Computed values

## TaRh2 (Cmcm)
DFT-r2SCAN results
unit-cell parameter a: 3.802 Å
b-axis length: 12.03 Å
c lattice constant: 3.932 Å
volumetric mass density: 14.28 g/cc
average nearest-neighbour interatomic distance: 2.669 Å
d_min(Ta–first shell): 2.632 Å

## La6Sb3Se2S (C2/m), uniaxial strain ε = -3% along [010]
DFT-r2SCAN results
unit-cell parameter a: 14.17 Å
b-axis length: 6.139 Å
c lattice constant: 8.967 Å
volumetric mass density: 6.229 g/cc
average nearest-neighbour interatomic distance: 3.070 Å
d_min(La–first shell): 3.069 Å